Crystal, Symmetry, System, Theory, Remark, Result
the aqueous cleavage of the Si-O bond of SiF3-OSn(OH)3 (a cluster model of a silicate of Sn) by OH⁻, -, "3 further explicit waters, etchant at 1 mol/L, associative path", PBE0-D3(BJ)/SMD//B3LYP-D4, "this method missed its lab check; the metal has fewer neighbors than in many solids, so may react far more easily than its film; the metal may hold too few waters; forms with a further bridge, which can be much lower, were left out", "effective activation Gibbs energy at 25 °C (maximum rise above the lowest preceding minimum, reactants included) 30.4 kJ/mol; log10(k_Eyring/s⁻¹) per bond at 25 °C with 1 mol/L etchant 7.5"
amorphous indium gallium zinc oxide with an atomic ratio of In:Ga:Zn = 1:2:1, -, "In atom (bonded to 5 O; 3.81 Å from the defect) at an O vacancy holding one H (charge +1; as H on metal; the missing O was bonded to 2 Ga and 1 Zn; nearest metals Ga at 1.7 Å, Zn at 2.2 Å, Ga at 2.9 Å, Ga at 3.0 Å and Zn at 3.3 Å)", LAK on r²SCAN geometries, "such values missed their lab check, which had only other elements; a learned potential made the glass; includes a lasting rearrangement of the glass", ¹¹⁵In quadrupolar coupling constant C_Q 88 MHz
amorphous indium gallium zinc oxide with an atomic ratio of In:Ga:Zn = 3:1:1, -, "O atom (bonded to 1 In and 2 Ga; 3.44 Å from the defect) at interstitial H (charge +1; as a hydroxyl; nearest metals In at 2.5 Å, Ga at 2.6 Å, Zn at 2.6 Å, In at 2.6 Å and In at 2.7 Å)", DFT-r2SCAN, such values missed their lab check; a learned potential made the glass, C_Q(¹⁷O) 5.31 MHz; η (EFG) 0.33
step Si₂H₆* + F* → SiH₃SiH₂* + HF* on Mo(321) with a preadsorbed F coverage of 10.8 nm⁻², -, supercell area of 1.11 nm², optB88-vdW//rev-vdW-DF2, not checked against measurements; an adsorbate has partly split; an adsorbed state may be short-lived; it may split as it lands, reaction energy with each species adsorbed separately 0.60 eV
C (carbon), No. 227, "magnesium–oxygen defect pair (MgC–OC), charge -1, spin 1/2, about Cs symmetry, nucleus: C with 3 C at 1.48 to 1.50 Å and 1 Mg at 2.55 Å, with the most spin", r²SCAN on HSE06 geometries, -, Voronoi atomic spin population ρ 0.660 electrons
a-Ga-Zn-O (cation ratio Ga:Zn = 2:1), -, "O atom (neighbours Ga at 1.86 Å (which has 4 O), Ga at 1.89 Å (3 O), Zn at 1.98 Å (4 O); 3.79 Å from the defect) at an O vacancy holding one H (charge 0; as H on metal; the missing O was bonded to 2 Ga and 1 Zn; nearest metals Ga at 1.8 Å, Ga at 1.9 Å, Zn at 3.3 Å, Ga at 3.3 Å and Ga at 3.3 Å)", HSE06 on r²SCAN geometries, not checked against measurements; a learned potential made the glass; the structure isn't a minimum in HSE06; it may ionize in a larger cell; this form is never the stable one in HSE06, ¹⁷O isotropic hyperfine coupling constant -99.0 MHz; ¹⁷O HFC tensor principal value of least magnitude -88.0 MHz; intermediate-magnitude principal value of the ¹⁷O hyperfine tensor -88.0 MHz; oxygen-17 principal hyperfine parameter A of largest magnitude -122 MHz
SiHI2 adsorbed on Si-terminated CoSi2(111) precovered with 2.7 Me-amd per nm², -, "1.49 nm² cell, Me-amd: N,N'-dimethylacetamidinate", optB88-vdW//rev-vdW-DF2, "the same calculation in rev-vdW-DF2 missed its lab check on clean surfaces; the layer rearranges into a higher form than its reference, and a lower one may exist; an adsorbed state may be short-lived; the layer has a lower arrangement that the search missed; the clean surface's cell may differ in width", adsorption energy difference from the bare surface (positive if weaker) -0.09 eV
amorphous indium gallium zinc oxide with an atomic ratio of In:Ga:Zn = 4:1:1, -, "O atom (neighbours In at 2.12 Å (which has 6 O), In at 2.14 Å (5 O), In at 2.17 Å (6 O), In at 2.29 Å (6 O)), defect-free quenched configuration #5", r²SCAN ΔSCF, not checked against measurements; a learned potential made the glass, O 1s core-level shift (CLS) from the mean O binding energy in the pristine film 0.13 eV
the reaction Al(acac)I2* → AlI2* + acac* on Al/Cu-terminated θ-CuAl2(101), -, acac: acetylacetonate, harmonic transition-state theory on optB88-vdW//rev-vdW-DF2, "the same calculation in rev-vdW-DF2 missed its lab check on barriers; the path may rise further; a lower minimum than the products' lies just after the saddle; only an estimate, as no saddle converged", log10 of the backward rate constant in site⁻¹ s⁻¹ at 300 °C and unit coverages 11.9
gas-phase dissociative electron attachment e⁻ + Se(NEtMe)2 → Se(NEtMe)⁻ + NEtMe, -, -, ωB97M-V//ωB97X-D3(BJ), not checked against measurements, thermodynamic threshold energy at 0 K 0.30 eV
"hydroxylated α-Al2O3(0001), with 15.3 bridging OH per nm²", -, "band of the bend of OH bonded to two Al (the lower in wavenumber of 2 such; 2 modes per cell) at the reacting site before the step O-H* + Ru(EtCp)2 → O-Ru(EtCp)* + EtCpH, 1.4 nm² cell", DFT-PBEsol, "not checked against measurements; less sure, as it couples to atoms that were held", infrared band strength per cell for out-of-plane polarisation 4.8 km/mol
HF-induced Ge–F bond rupture in Ge(OH)₃-F in aqueous media, -, "3 additional explicit water molecules, 1 M etchant, associative mechanism", ωB97M-V/C-PCM//B3LYP-D4, this method missed its lab check; the change with temperature is unreliable, log10(k_Eyring/s⁻¹) per bond at 80 °C with 1 mol/L etchant 7.5
Mn substituting for Co at the coincidence interface of Si-terminated CoSi2(111) with N-terminated wurtzite AlN(000-1), -, "interfacial solute density of one atom per 1.10 nm², 9:13 surface cells in coincidence at 13.9°, AlN side strained by 0.7% and 0.7%", RPBE, "the same calculation in r2SCAN missed its lab check; an idealized interface, with no sites tried inside the AlN; the conductor would break within itself first", "ΔW_sep per solute atom (Rice-Wang), solute on the CoSi₂ fracture surface, negative for embrittlement 0.83 eV"
As on Si's site near the interface of SiO2 on Si0.75Ge0.25(001) strained to Si, -, "z = 3.5 Å into Si₀.₇₅Ge₀.₂₅, with z = 0 at interface 1", TASK, one site in one model; shallow levels aren't counted, stable charge state across the Si₀.₇₅Ge₀.₂₅ band gap 1 e
a-Ga-Zn-O (cation ratio Ga:Zn = 5:1), -, "O atom (bonded to 3 Ga; 3.01 Å from the defect) at interstitial H (charge -1; as a hydroxyl; nearest metals Ga at 2.4 Å, Ga at 2.6 Å, Zn at 2.7 Å, Ga at 3.0 Å and Ga at 3.2 Å)", DFT-r2SCAN, such values missed their lab check; a learned potential made the glass; metals trap two of the electrons; includes a lasting rearrangement of the glass, C_Q(¹⁷O) 5.04 MHz; η (EFG) 0.11
4H-SiC, P63mc, "Si on C's site next to vanadium (V, which isn't a vacancy) on Si's site, 4H polytype, charge +2, spin 1/2, on the hexagonal site of C and the hexagonal site of Si, about Cs symmetry", DD-PBE0 on HSE06 geometries, -, total spin population on the C atoms 0.11 electrons; total spin population on the Si atoms 0.06 electrons; total spin population on the V atoms 0.83 electrons
alpha-quartz silica, No. 154, "phosphorus–hydrogen defect pair (P_Si–Hᵢ), total magnetization (μB): 1 for q = -1, 0 for q = -2, metastable minimum for q = -2", DFT-r2SCAN, "one charge is never the lowest (negative U); the pair isn't bound at some charges; one vibration describes it poorly; such barriers missed their lab check, and real ones can be far lower", classical electron capture barrier at charge -1 from the configuration coordinate diagram 0.64 eV
Al(N(CH3)2)3 adsorbed on Al-terminated Ni2Al3(10-11), -, -, r²SCAN+rVV10//rev-vdW-DF2, the same calculation in rev-vdW-DF2 missed its lab check on binding energies, Gibbs adsorption energy within the harmonic approximation at 200 °C and 10 Pa -1.82 eV; Gibbs adsorption energy within the harmonic approximation at 300 °C and 10 Pa -1.51 eV; Gibbs adsorption energy within the harmonic approximation at 400 °C and 10 Pa -1.21 eV
chlorine-passivated Si(100)-2×1 surface with one chlorine atom on each dimer atom, -, "etch step (*Si)2(*SiCl)SiCl + CF3(g) → (*Si)(*SiCl)SiCl(CF3) + *Si• (CF3• breaking the Si-Si back bond), cell area 1.18 nm²", HSE06-D3(BJ)//r²SCAN+rVV10 with a ωB97M-V cluster correction, not checked against measurements, pre-reaction adsorption energy (negative = favorable) -0.10 eV; ΔE (separated reactants → product) -0.03 eV
LaF3(0001), -, "ligand transfer F* + BCl3 → Cl* + BFCl2, which hands Cl to a top La atom (originally bonded to 9 F; already with 2 Cl in place of as many F), 1.33 nm² cell", transition-state theory on HSE06-D3(BJ)//r²SCAN+rVV10, r2SCAN+rVV10 missed its lab check on barriers; other bonds change too; the products lie above the transition state; the saddle may be that of another motion; this method's largest rise lies between other states, "log10 k (k in s⁻¹) at 150 °C, starting from the adsorbed state 10.0; log10 k (k in s⁻¹) at 250 °C, starting from the adsorbed state 10.5; log10 k (k in s⁻¹) at 350 °C, starting from the adsorbed state 10.8"
an extra Ir atom in amorphous Sc2O3, -, "charge 0, mean over cells", HSE06 on r²SCAN geometries, not checked against measurements; a learned potential made the glass, energy barrier to migrate 10 Å from the most stable site 2.25 eV
acetic acid adsorbed on bare amorphous HfO2, -, "coverage 0.84 per nm², intact", HSE06-D3//r²SCAN+rVV10, "not checked against measurements; one small patch, and a learned potential made the glass; at best metastable, as a reacted form is lower in r2SCAN+rVV10", adsorption energy E_ads (negative = exothermic) -1.89 eV
the reaction SiCl4* → SiCl3* + Cl* on Ru/Si-terminated CsCl-type RuSi(110) precovered with 6.2 Cl per nm², -, 0.97 nm² cell, rev-vdW-DF2, this method missed its lab check on clean surfaces' barriers; the search may have missed a lower arrangement of the layer; DFT didn't follow the whole path, energy barrier for the surface reaction from the adsorbed initial state 1.60 eV; apparent activation energy relative to the gas-phase reactant 1.27 eV
"tetragonal Hf₀.₅Zr₀.₅O₂:Ca,Ta (P42/nmc, 6.25% Ca and 12.5% Ta relative to all cations)", -, "no applied stress, one SQS realization with cell contents Hf₁₃Zr₁₃Ta₄Ca₂O₆₄", DFT-HSE06, "not checked against measurements; the tetragonal cell is distorted, and is tetragonal only on average", "short lattice constant of the pseudocubic cell 5.077 Å; pseudocubic lattice parameter bpc, with apc ≤ bpc ≤ cpc 5.098 Å; longest pseudocubic lattice constant 5.303 Å"